DFT results

formula, case, method, remark, nuclear quadrupole coupling constant C_Q of ¹⁷O [MHz]
melt-quenched amorphous InGaZnO4 (quench rate 3 K/ps), "O atom (bonded to 1 In, 1 Ga and 2 Zn at 1.88 to 2.27 Å), defect-free, quenched sample 8", r2SCAN with semicore states, "such values missed their lab check; a learned potential made the glass; the sign means little, as η is near 1", -3.78